ordered Ba2Zr0.5Ti0.5SnO6 (space group I4/mmm, #139), -1% biaxial strain in the (100) plane; PET-OMAD-S+D3(BJ) (machine-learned potential); energy relative to the unstrained cell 2.852 meV/atom; mean in-plane stress, positive in tension -3.444 GPa
kalsilite (KAlSiO4) (space group P6_3, #173), +1% biaxial strain in the (0001) plane; DFT (PBEsol); energy relative to the unstrained cell 0.801 meV/atom; mean in-plane stress, positive in tension 1.138 GPa
ordered Li3OCl0.5Br0.5 (space group P4/mmm, #123), -1% biaxial strain in the (001) plane; MACE-MPA-0 (machine-learned potential); energy relative to the unstrained cell 0.868 meV/atom; mean in-plane stress, positive in tension -1.136 GPa
BaB2ZrO6 (space group R-3, #148), +2% biaxial strain in the (0001) plane; PET-MAD-S 1.6 (machine-learned potential); energy relative to the unstrained cell 6.781 meV/atom; mean in-plane stress, positive in tension 4.286 GPa
rutile iridium oxide, -3% uniaxial strain along [110], other dimensions held; PET-OMat-S (machine-learned potential); energy relative to the unstrained cell 15.59 meV/atom; uniaxial stress, positive in tension -15.91 GPa
MnFeNi2 (space group I-4m2, #119), -0.75% uniaxial strain along [100]; MEAM (force field) (remark: not the ground state); energy relative to the unstrained cell 0.210 meV/atom; uniaxial stress, positive in tension -0.753 GPa
ordered In0.5Ga0.5Te (space group I222, #23), -4.5% biaxial strain in the (001) plane, other dimensions held; PET-MAD-S 1.6 (machine-learned potential); energy relative to the unstrained cell 26.02 meV/atom; mean in-plane stress, positive in tension -3.359 GPa
zinc-blende InP (space group F-43m), +2% biaxial strain in the (001) plane, other dimensions held; GFN1-xTB (tight binding); energy relative to the unstrained cell 9.270 meV/atom; mean in-plane stress, positive in tension 2.655 GPa
BiSbSe3, atomically thin sheet, +1.2% biaxial strain in its plane; DFT (r2SCAN); energy relative to the unstrained cell 2.185 meV/atom; mean in-plane stress, positive in tension 1.066 N/m
TiNbGe2 (space group Cmmm), +1.2% shear strain between [010] and [001]; PET-OMat-S (machine-learned potential); energy relative to the unstrained cell 0.201 meV/atom; shear stress 0.258 GPa
rock-salt zinc oxide (space group Fm-3m, #225), +2% biaxial strain in the (111) plane, other dimensions held; DFT (LDA); energy relative to the unstrained cell 10.39 meV/atom; mean in-plane stress, positive in tension 8.953 GPa
SrCaTiO4 (space group I4mm), -2% biaxial strain in the (001) plane; SevenNet-0 (machine-learned potential); energy relative to the unstrained cell 8.367 meV/atom; mean in-plane stress, positive in tension -5.224 GPa